Computed values

Formula, Space group, Case, Functional, Remark, ²⁵Mg nuclear quadrupole coupling constant [MHz], net spin within the atom's Voronoi cell [electrons]
MgO, Fm-3m, "vacancy of Mg, charge +2, spin 2, about D4h symmetry, nucleus: Mg with 6 O at 2.06 to 2.13 Å, 2.13 Å from the atom with the most spin, mean of 4 alike", PBEsol on HSE06 geometries, "HSE06, which gave the structure, may spread the hole too far; not a gapped ground state in this method", -1.07, -0.005